Computed values

## amorphous ternary oxide containing gallium and zinc in a mole ratio of 1 to 5, O atom (neighbours Ga at 1.80 Å (which has 4 O), Zn at 1.89 Å (4 O), Zn at 1.98 Å (4 O)), pristine, quenched model 3
r2SCAN results
remark: not checked against measurements; a learned potential made the glass
initial-state O 1s core-level binding energy shift relative to the O average in the defect-free film: -0.51 eV

## α-cristobalite SiO2(101) with 4.9 single silanols per nm², reaction In-O-H* + ZrCl4 → In-O-ZrCl3* + HCl (next cycle's ligand exchange; following O-H* + InMe3 → O-InMe2* + CH4 and then O-InMe2* + H2O → O-InMe(OH)* + CH4 and then O-InMe(OH)* + H2O → O-In(OH)2* + CH4; the grafted In is bonded to one O and one OH of the surface), 1.63 nm² cell
HSE06-D3(BJ)//r²SCAN+rVV10 results
remark: the starting surface has a lower form
calculated pre-reaction bandgap of the thin slab with surface states included: 6.17 eV
top of the slab's occupied states referenced to vacuum before the step: -8.52 eV
E$_{LUMO}$ of the slab vs. vacuum (before the step): -2.35 eV
calculated E$_{gap}$ (thin slab, incl. surface states, TS): 5.18 eV
calculated band gap of the thin slab after the reaction step (surface states included, any gas-phase product removed): 5.27 eV
top of the slab's occupied states referenced to vacuum after the step once any gaseous product has left: -8.54 eV

## diffusion of the interstitial O along the coincidence interface of tetragonal WSi2(110) with N-terminated TiN(111), periodic interface cell with 4:9 surface cells, 0.2° between the lattices, TiN strain 1.2% × 0.4%
PBEsol results
remark: the same calculation in r2SCAN missed its lab check; an idealized interface; some host atoms leave their sites in the lowest form
barrier height for diffusive migration along [$\bar{1}$11]: 1.28 eV
E$_m$ in the plane, perpendicular to [$\bar{1}$11]: 1.28 eV
lowest-direction migration energy relative to bulk: 0.32 eV
migration barrier in the easiest direction minus the bulk's, plus the segregation energy: -3.51 eV

## interstitial Ca in amorphous Ta$_3$N$_5$, E$_F$ = E$_g$/2 above the VBM
HSE06 on r²SCAN geometries results
remark: not checked against measurements; a learned potential made the glass
thermodynamically stable charge state: 2 e